Simulation summary

a mean-field microkinetic model on rev-vdW-DF2 (worse than guessing on published processes) run on NiSi₂ film grown by thermal ALD from successive NiCl₂, SiH₄ and H₂ exposures, in that order, on Si-terminated NiSi₂(111), doses: 10 Pa for 2 s then 100 Pa for 10 s then 100 Pa for 10 s, with 5 s purges (remark: this model missed its lab check; growth from the precursor alone may be false; some by-products' volatility is assumed; saturation is unsure, as dense layers rebuild the surface; self-limited growth, off the film's composition; not yet steady; growth may be false, as a reactant would probably just condense) finished: net Ni growth per cycle (200 °C) = 0.21 atoms/nm², net Si growth per cycle (200 °C) = 0.096 atoms/nm²